1. sinoite (Si$_{2}$N$_{2}$O), Al on the Si site complexed with F on the O site, charge -1, spin 1/2, about C1 symmetry, nucleus: F with 1 Al at 1.84 Å and 1 Si at 1.93 Å, part of the defect, 1.93 Å from the atom with the most spin: DD-PBE0 on HSE06 geometries (remark: this charge is never the stable one) ¹⁹F isotropic hyperfine interaction A$_{iso}$ 949 MHz, anisotropic ¹⁹F hyperfine constant b (A∥ = a + 2b) 243 MHz, net unpaired spin inside the atomic Voronoi polyhedron 0.154 electrons
2. rutile TiO$_{2}$, F on the O site complexed with F on the O site, charge +1, spin 1/2, about C1 symmetry, nucleus: F with 3 Ti at 2.12 to 2.14 Å, part of the defect, 4.06 Å from the atom with the most spin: PBEsol on HSE06 geometries (remark: this charge is never the stable one; in a test radical the isotropic part was over 25% off the all-electron value) ¹⁹F isotropic hyperfine interaction A$_{iso}$ -0.04 MHz, anisotropic ¹⁹F hyperfine constant b (A∥ = a + 2b) 0.46 MHz
3. α-quartz GeO2 in P3121, Al on Ge's site next to F on O's site, charge +1, spin 1/2, about C1 symmetry, nucleus: F with 1 Al at 1.77 Å and 1 Ge at 1.88 Å, part of the defect, 2.87 Å from the atom with the most spin: PBEsol on HSE06 geometries (remark: HSE06, which gave the structure, may spread the hole too far; in a test radical the isotropic part was over 25% off the all-electron value) ¹⁹F isotropic hyperfine interaction A$_{iso}$ -8.49 MHz, anisotropic ¹⁹F hyperfine constant b (A∥ = a + 2b) 1.15 MHz
4. HfZrO$_{4}$ in #7, F on the O site complexed with Ga on the Hf site, polar orthorhombic phase, Hf and Zr in alternate (001) planes, charge +1, spin 1/2, on the O site with 2 Hf and 1 Zr at a mean 2.11 Å, about C1 symmetry, nucleus: F with 1 Hf at 2.08 Å and 1 Zr at 2.21 Å, part of the defect, 2.66 Å from the atom with the most spin: r2SCAN on HSE06 geometries (remark: a lower, rearranged state exists; in a test radical the isotropic part was over 25% off the all-electron value) ¹⁹F isotropic hyperfine interaction A$_{iso}$ -2.32 MHz, anisotropic ¹⁹F hyperfine constant b (A∥ = a + 2b) 11.8 MHz
5. monoclinic HfO$_{2}$ in #14, F on the O site complexed with Sn on the Hf site, charge 0, spin 1/2, on the O site with 3 Hf at a mean 2.08 Å, about C1 symmetry, nucleus: F with 2 Hf at 2.08 to 2.21 Å and 1 Sn at 2.34 Å, part of the defect, 2.34 Å from the atom with the most spin: r2SCAN on HSE06 geometries (remark: this charge is never the stable one; in a test radical the isotropic part was over 25% off the all-electron value) ¹⁹F isotropic hyperfine interaction A$_{iso}$ 522 MHz, anisotropic ¹⁹F hyperfine constant b (A∥ = a + 2b) 56.3 MHz
6. 4H-SiC, F on the C site complexed with a Si antisite on the C site, 4H polytype, charge 0, spin 1/2, on the quasi-cubic site of C and the quasi-cubic site of C, about C1 symmetry, nucleus: F with 1 Si at 1.62 Å, part of the defect, 2.19 Å from the atom with the most spin: r2SCAN on HSE06 geometries (remark: in a test radical the isotropic part was over 25% off the all-electron value) ¹⁹F isotropic hyperfine interaction A$_{iso}$ 581 MHz, anisotropic ¹⁹F hyperfine constant b (A∥ = a + 2b) 49.3 MHz
7. monoclinic ZrO2 in P21/c, Cl on O's site next to F on O's site, charge +1, spin 1/2, on the O site with 3 Zr at a mean 2.09 Å and the O site with 3 Zr at a mean 2.09 Å, about C1 symmetry, nucleus: F with 3 Zr at 2.17 to 2.30 Å, part of the defect, 2.3 Å from the atom with the most spin: r2SCAN on HSE06 geometries (remark: in a test radical the isotropic part was over 25% off the all-electron value) ¹⁹F isotropic hyperfine interaction A$_{iso}$ 22.8 MHz, anisotropic ¹⁹F hyperfine constant b (A∥ = a + 2b) 14.4 MHz
8. cubic Y2O3 in Ia-3, F on O's site next to N on O's site, charge +1, spin 1/2, about C1 symmetry, nucleus: F with 4 Y at 2.33 to 2.53 Å, part of the defect, 2.96 Å from the atom with the most spin: PBEsol on HSE06 geometries (remark: in a test radical the isotropic part was over 25% off the all-electron value) ¹⁹F isotropic hyperfine interaction A$_{iso}$ -3.34 MHz, anisotropic ¹⁹F hyperfine constant b (A∥ = a + 2b) 2.82 MHz
9. theta-Al$_{2}$O$_{3}$, F on the O site complexed with F on the O site, charge -1, spin 1/2, on the O site with 3 Al at a mean 1.83 Å and the O site with 3 Al at a mean 1.79 Å, about C1 symmetry, nucleus: F with 3 Al at 1.96 to 2.02 Å and 1 F at 2.14 Å, part of the defect, 1.98 Å from the atom with the most spin: r2SCAN on HSE06 geometries (remark: in a test radical the isotropic part was over 25% off the all-electron value) ¹⁹F isotropic hyperfine interaction A$_{iso}$ 181 MHz, anisotropic ¹⁹F hyperfine constant b (A∥ = a + 2b) 24.4 MHz
10. zircon-type HfSiO$_{4}$, F on the O site complexed with a Hf vacancy, charge 0, spin 1/2, about C1 symmetry, nucleus: F with 1 Si at 1.62 Å and 1 Hf at 2.46 Å, part of the defect, 3.14 Å from the atom with the most spin: DD-PBE0 on HSE06 geometries (remark: this charge is never the stable one) ¹⁹F isotropic hyperfine interaction A$_{iso}$ -0.39 MHz, anisotropic ¹⁹F hyperfine constant b (A∥ = a + 2b) 2.94 MHz, net unpaired spin inside the atomic Voronoi polyhedron 0.001 electrons